When monoclinic TiNb$_{4}$ (space group C2/m) is calculated with HSE06, the near-Fermi-level density of states (DOS, window half-width ≈ 0.2 eV) is 1.026 states/eV per atom.
When rhombohedral Au$_{2}$Ag$_{3}$ (space group R$\bar{3}$m) is calculated with EAM (force field), the second-order elastic constant C$_{44}$ is 27.30 GPa, the ν (Hill average) is 0.376, the polycrystalline longitudinal sound velocity is 3.428 km s⁻¹, the transverse sound velocity v$_{t}$ of the polycrystalline aggregate is 1.529 km s⁻¹ and the Debye characteristic temperature from elastic data is 200.4 K.